Calculated properties

- Cd2Pb3S3Te2 (#160), uniaxial strain ε = -1.5% along [1-100]: HSE06 hybrid DFT V/N 26.8 Å³ per atom
- RbNa2Cu3P2 (R-3m): PET-OMAD-S (machine-learned potential) V/N 19.7 Å³ per atom
- Zn2Rh3As (#164): DFT (PBEsol) V/N 13.5 Å³ per atom
- SnW2S6 (#156): r²SCAN+D3(BJ) V/N 19.4 Å³ per atom